Simulation summary

thermal ALD of Ti5Si3 on Si/Ti-terminated Ti5Si3(0001) from Ti(N(CH3)2)2Cl2, then SiHCl3, then H2, doses: 10 Pa for 2 s then 100 Pa for 10 s then 100 Pa for 10 s, with 5 s purges; a mean-field microkinetic model on RPBE//rev-vdW-DF2 (worse than guessing on published processes) (remark: this model missed its lab check; growth from the precursor alone may be false; the model has no sink for the precursor's carbon, so any that stays limits growth; some by-products' volatility is assumed; etching; that may be false, as this functional puts deposition too far uphill; the amount may depend on the film's assumed reach; the precursor alone deposits more if its residues can form a compound); net Si atom uptake per ALD cycle at 400 °C: -5.6 atoms/nm²; net Ti atom uptake per ALD cycle at 400 °C: -9.4 atoms/nm²
thermal ALD of TiSi2 on Si/Ti-terminated C54-TiSi2(131) (axes a < b < c) from TiCl4, then SiH4, doses: 10 Pa for 2 s then 100 Pa for 10 s, with 5 s purges; a mean-field microkinetic model on RPBE//rev-vdW-DF2 (worse than guessing on published processes) (remark: this model missed its lab check; some by-products' volatility is assumed; saturation is unsure, as dense layers rebuild the surface; no growth of TiSi2; that may be false, as this functional puts deposition too far uphill); net Si atom uptake per ALD cycle at 100 °C: 0.00 atoms/nm²; net Ti atom uptake per ALD cycle at 100 °C: 0.00 atoms/nm²; net Si atom uptake per ALD cycle at 200 °C: 0.00 atoms/nm²; net Ti atom uptake per ALD cycle at 200 °C: 0.00 atoms/nm²; net Si atom uptake per ALD cycle at 300 °C: 0.00 atoms/nm²; net Ti atom uptake per ALD cycle at 300 °C: 0.00 atoms/nm²
thermal ALD of MoSi2 on Si-terminated tetragonal MoSi2(112) from Mo(CO)6, then SiHCl3, then H2, doses: 10 Pa for 2 s then 100 Pa for 10 s then 100 Pa for 10 s, with 5 s purges; a mean-field microkinetic model on optB88-vdW//rev-vdW-DF2 (worse than guessing on published processes) (remark: this model missed its lab check; the model has no sink for the precursor's carbon, so any that stays limits growth; some by-products' volatility is assumed; no growth of MoSi2; that may be false, as this functional puts deposition too far uphill); net Si atom uptake per ALD cycle at 200 °C: 0.0051 atoms/nm²